First-principles data

Compound & Space group & Case & Functional & Result \\
\hline
Mg$_5$O$_6$Zn & C2/m & neutral magnesium monovacancy (site 3 of 3), 24 atoms per supercell & PBE0 & calculated energy of the lowest unoccupied state relative to the highest occupied state 0.000 eV; net μ$_{spin}$ per cell 2 Bohr magnetons; largest on-site spin moment 0.265 Bohr magnetons \\
As$_2$GaIn$_2$Sb & P3m1 & - & PBE+D3 & calculated energy of the lowest unoccupied state relative to the highest occupied state 0.000 eV \\
ordered GaSe$_{0.75}$S$_{0.25}$ & P3m1 & neutral selenium monovacancy (site 2 of 3), +2% biaxial strain in the (0001) plane, 32-atom supercell & PBE+D3 & calculated energy of the lowest unoccupied state relative to the highest occupied state 0.282 eV \\
ordered In$_{0.5}$Ga$_{0.5}$As$_{0.5}$Sb$_{0.5}$ & Pmm2 & zinc atom occupying a gallium lattice site, site fraction 1/8 & r2SCAN & calculated energy of the lowest unoccupied state relative to the highest occupied state 0.000 eV \\